rev-vdW-DF2//r²SCAN+rVV10 predicts that the reaction Ru(PhEt)(Et-chd·H)* + H2 → Ru(Et-chd·H)(H2)* + PhEt (with further changes of bonds) on β-Si3N4(0001) with 6.0 OH and 6.0 NH per nm², carrying the product of O-H* + Ru(PhEt)(Et-chd) → O-Ru(PhEt)(Et-chd·H)* (1.50 nm² cell) (remark: not checked against measurements; a lower path may exist; from a constrained structure, not a true saddle; the ligand could probably leave far faster unaided; the slab has a lower form) has an activation barrier relative to the adsorbed state of 1.05 eV and a transition-state level, with the zero of energy at the separated reactants of 0.96 eV.
ωB97M-V//r²SCAN+rVV10 gives the reaction O-H* + HfCl4 → O-HfCl3* + HCl on Si0.5Ge0.5(100) terminated with OH on the Si atom and H on the Ge atom of every dimer, on alternate sides of the row (simulation cell cross-section 1.22 nm²) (remark: r2SCAN+rVV10 missed its lab check on barriers; one random arrangement of the alloy) an activation barrier relative to the adsorbed state of 0.92 eV and a transition-state level, with the zero of energy at the separated reactants of -0.44 eV.
rev-vdW-DF2//r²SCAN+rVV10 gives the reaction O-H* + Hf(NEtMe)4 → O-Hf(NEtMe)3* + HNEtMe (Hf(NEtMe)4 = tetrakis(ethylmethylamido)hafnium) on hydroxylated monoclinic HfO2(-111) slab with a terminal OH density of 2.3 nm⁻² and a bridging OH density of 2.3 nm⁻² (simulation cell cross-section 1.31 nm²) (remark: r2SCAN+rVV10 missed its lab check on barriers) an activation barrier relative to the adsorbed state of 0.19 eV and a transition-state level, with the zero of energy at the separated reactants of -1.58 eV.
optB88-vdW//r²SCAN+rVV10 gives the reaction Ru(tmm)(CO)3 → Ru(tmm)(CO)2* + CO* (Ru(tmm)(CO)3 = tricarbonyl(trimethylenemethane)ruthenium) at a full inhibitor layer of iodoethane (bound by EtI → C2H5* + I*; 1.7 per nm²) on clean (100)-oriented TiN surface (simulation cell cross-section 1.78 nm²) (remark: not checked against measurements; an unconfirmed saddle; its electronic state is in doubt) an activation barrier relative to the adsorbed state of 1.07 eV.
rev-vdW-DF2//r²SCAN+rVV10 predicts that the reaction C5H7N2* + H2O → IMe + OH* at a full inhibitor layer of 1,3-dimethylimidazol-2-ylidene (bound by IMe → C5H7N2* + ½ H2; 3.4 per nm²) on bare Cu(111) (1.48 nm² cell) (remark: r2SCAN+rVV10 missed its lab check on layers' densities and losses) has an activation barrier relative to the adsorbed state of 0.90 eV, a transition-state level, with the zero of energy at the separated reactants of 0.48 eV, a ΔE_rxn (separated reactants → adsorbed products) of -0.38 eV, an overall reaction energy, separated reactants to separated products of 0.49 eV and a desorption energy of the gaseous by-product of 0.88 eV.
HSE06-D3(BJ)//r²SCAN+rVV10 predicts that the reaction Mo(PhEt)2 → Mo(PhEt)* + PhEt (Mo(PhEt)2 = bis(ethylbenzene)molybdenum) on alpha-cristobalite SiO2(101) with 4.9 surface hydroxyls per nm² present as single silanols (simulation cell cross-section 1.63 nm²) (remark: r2SCAN+rVV10 missed its lab check on barriers; a lower path may exist; the products lie above the transition state) has an activation barrier relative to the adsorbed state of 2.65 eV and a transition-state level, with the zero of energy at the separated reactants of 1.53 eV.
rev-vdW-DF2//r²SCAN+rVV10 gives the reaction C5H7O2* + H2 → Hacac + H* at a full inhibitor layer of acetylacetone (enol) (bound by Hacac → C5H7O2* + ½ H2; 2.7 per nm²) on bare Co(0001) (1.47 nm² cell) (remark: r2SCAN+rVV10 missed its lab check on layers' densities and losses) an activation barrier relative to the adsorbed state of 1.11 eV, a transition-state level, with the zero of energy at the separated reactants of 1.03 eV and an overall reaction energy, separated reactants to separated products of 0.42 eV.
RPBE//r²SCAN+rVV10 gives the reaction Hf(MeCp)2Me(OMe) → Hf(MeCp)2(OMe)* + Me* (Hf(MeCp)2Me(OMe) = methoxo(methyl)bis(methylcyclopentadienyl)hafnium) on O-precovered Ru(0001) (θ = 0.25 ML, hcp hollows, 2×2 structure) (simulation cell cross-section 1.01 nm²) (remark: r2SCAN+rVV10 missed its lab check on barriers; a lower path may exist; crowded by its periodic images) an activation barrier relative to the adsorbed state of 0.13 eV and a transition-state level, with the zero of energy at the separated reactants of 1.97 eV.
r²SCAN+rVV10 gives the reaction Hf(OiPr)4 → HfC12H28O4(H)* (in which the surface's Si-H bond parts, with what it took from the surface in brackets; Hf(OiPr)4 = tetraisopropoxohafnium) on Si(100)-(2×1):H with one H per dimer atom (simulation cell cross-section 2.36 nm²) (remark: this method missed its lab check on barriers) an activation barrier relative to the adsorbed state of 0.90 eV and a transition-state level, with the zero of energy at the separated reactants of 0.15 eV.
optB88-vdW//r²SCAN+rVV10 predicts that the reaction MoO2Br* + H2 → MoHOBr(OH)* on disordered RuO2 layer on Ru(0001), with 3.8 OH per nm² (a model of ruthenium's native oxide), carrying the product of O-H* + MoO2Br2 → O-MoO2Br* + HBr (simulation cell cross-section 1.57 nm²) (remark: not checked against measurements; its electronic state is in doubt; one patch of a glass that a learned potential made) has an activation barrier relative to the adsorbed state of 1.31 eV, a transition-state level, with the zero of energy at the separated reactants of 1.20 eV and a ΔE_rxn (separated reactants → adsorbed products) of 0.31 eV.
r²SCAN+rVV10 gives the reaction Ru(EtCp)* + H2 → RuH(EtCp)* + H* (with that H on an atom that held the fragment) on amorphous Al2O3 with 7.2 OH per nm², carrying the product of O-H* + Ru(EtCp)(dmpd) → O-Ru(EtCp)* + Hdmpd (1.11 nm² cell) (remark: not checked against measurements; a bond of the adsorbed molecule is much longer than in the gas; one patch of a glass that a learned potential made; the slab has a lower form) an activation barrier relative to the adsorbed state of 0.83 eV.
r²SCAN+rVV10 gives the reaction C2H3O2* + H2 → AcOH + H* at a full inhibitor layer of acetic acid (bound by AcOH → C2H3O2* + ½ H2; 7.2 per nm²) on clean platinum (111) surface (simulation cell cross-section 1.67 nm²) (remark: this method missed its lab check on layers' densities and losses; a bond of the adsorbed molecule is much longer than in the gas) an activation barrier relative to the adsorbed state of 0.27 eV.
rev-vdW-DF2//r²SCAN+rVV10 predicts that the reaction HfCp(NMe2)3 → C11H22HfN3* + H* (by C-H scission; HfCp(NMe2)3 = (cyclopentadienyl)tris(dimethylamido)hafnium) at a full inhibitor layer of aniline (bound by aniline → C6H6N* + ½ H2; 2.7 per nm²), less one molecule per cell, on bare W(110) (1.48 nm² cell) (remark: not checked against measurements; an unconfirmed saddle; its electronic state is in doubt) has an activation barrier relative to the adsorbed state of 0.31 eV.
optB88-vdW//r²SCAN+rVV10 predicts that the reaction Ru(EtCp)2 → C14H17Ru* + H* (by C-H scission, with the H going to the surface's N; Ru(EtCp)2 = bis(ethylcyclopentadienyl)ruthenium) on bare cubic TaN(100), distorted (1.54 nm² cell) (remark: r2SCAN+rVV10 missed its lab check on barriers; a structure isn't fully relaxed; its electronic state is in doubt; the ideal slab's distortion is peculiar to this cell) has an activation barrier relative to the adsorbed state of 1.39 eV and a transition-state level, with the zero of energy at the separated reactants of 0.30 eV.